DFT results

1. Pt2In3 [P-3m1, #164], compare: mixture: RPBE against the same mixture E_RPBE(compound) − E_RPBE(competing-phase mixture) 24 meV per atom
2. Na4BaO3 [R-3, #148], compare: mixture: RPBE against the same mixture E_RPBE(compound) − E_RPBE(competing-phase mixture) 48 meV per atom